Computed values

r2SCAN+rVV10 gives an antipolar Pbca HfO2 (001) slab in vacuum (6 cation layers) (indexed on a 10.0 × 5.2 × 5.0 Å cell, bare, doped with 2 Y for Hf and 1 O vacancy per 52 Å² cell, dopants in the outermost cation layer) (remark: not checked against measurements) a solution energy relative to bixbyite Y2O3 and monoclinic HfO2 of -0.307 eV per Y and a ΔE_vac(doped) − ΔE_vac(undoped) with ΔE_vac taken as dopant-side face minus far face of -1.34 eV. r2SCAN+rVV10 gives a supported cluster of 5 tantalum atoms on bare β-Si3N4(0001) (lowest form found, unreacted with the surface) (remark: this method missed its lab check; an atom lies within the surface; the intact adatom is only metastable; rests on an intact structure that is metastable against reacting with the surface; the surface is metastable, as it has a lower form; the flat form isn't level) a ΔE for detaching one adatom to infinite separation on the surface of -1.42 eV. PBEsol on HSE06 geometries gives a Cr-on-Al substitution in wurtzite aluminum nitride in P63mc (charge -1, spin 2, about C3v symmetry, nucleus: Al with 4 N at 1.86 to 1.91 Å, 3.08 Å from the atom with the most spin, mean of 3 alike) a ²⁷Al quadrupolar coupling constant of -3.59 MHz and an atomic spin population (Voronoi partitioning) of 0.015 electrons. r2SCAN gives Be on N's site in TaN in P-6m2 a Bader charge on Be of 1.14 e, a local magnetic moment on Be of 0 μB, a relaxation volume of 5.8 Å3, a shortest Be-Ta interatomic distance of 2.26 Å and a shortest Be-N interatomic distance of 2.91 Å. transition-state theory on RPBE//r2SCAN+rVV10 gives the reaction O-SnI3* + H2O → O-SnI2(OH)* + HI (co-reactant's ligand exchange; following O-H* + SnI4 → O-SnI3* + HI; the grafted Sn is bonded to one O and one OH of the surface) on hydroxylated rutile SnO2(110), with 4.7 terminal OH and 4.7 bridging OH per nm² (1.29 nm² cell) (remark: r2SCAN+rVV10 missed its lab check on barriers; sensitive to the slab's thickness; the products lie above the transition state; the saddle may be that of another motion) a base-10 logarithm of the forward reaction rate (s⁻¹ per vacant site) for the gaseous reactant at 1 Torr and 100 °C of -6.3, a base-10 logarithm of the forward reaction rate (s⁻¹ per vacant site) for the gaseous reactant at 1 Torr and 200 °C of -4.2, a base-10 logarithm of the forward reaction rate (s⁻¹ per vacant site) for the gaseous reactant at 1 Torr and 300 °C of -2.9 and a base-10 logarithm of the forward reaction rate (s⁻¹ per vacant site) for the gaseous reactant at 1 Torr and 400 °C of -1.9. PBEsol predicts that Mg_3 on α-cristobalite SiO2(101) with 4.9 F/nm² (unreacted with the surface) (remark: the same calculation in r2SCAN+rVV10 missed its lab check; the flat form isn't level) has a relative energy of the upright or heaped isomer with respect to the flat-lying isomer of 0.06 eV. transition-state theory on HSE06-D3(BJ)//r2SCAN+rVV10 with a ωB97M-V cluster correction predicts that the etch step (*Ge)2(*GeH)GeH + NF2(g) → (*Ge)2(*GeH)Ge• + NHF2(g) (NF2• taking H) on Ge(100)-(2×1):H with one H per dimer atom (1.28 nm² cell) (remark: r2SCAN+rVV10 missed its lab check on barriers; semilocal DFT tends to lower or remove radicals' barriers) has a base-10 logarithm of the reaction rate in s⁻¹ per unoccupied site, starting from the gaseous reactant at 1 Torr and 25 °C of -4.4, a base-10 logarithm of the reaction rate in s⁻¹ per unoccupied site, starting from the gaseous reactant at 1 Torr and 250 °C of -1.4, a base-10 logarithm of the reaction rate in s⁻¹ per unoccupied site, starting from the gaseous reactant at 1 Torr and 600 °C of 0.4 and a log₁₀[k(25 °C)/s⁻¹] for reaction from the adsorbed complex of 3.8. harmonic transition-state theory on rev-vdW-DF2 gives Si3H8* → SiH3SiH2* + SiH3* on NbSi2(10-12) with Si termination and a CH3 precoverage of 7.8 per nm² (1.53 nm² cell) (remark: this method missed its lab check on clean surfaces' barriers; the saddle has no imaginary mode on a rigid slab; the surface itself rearranges; the layer rearranges into a higher form than its reference, and a lower one may exist; may include a further rebuilding of the surface; further bonds break past the saddle) a log₁₀ of the reaction probability per gas-surface collision at 300 °C, without blocking by the layer of -12.6.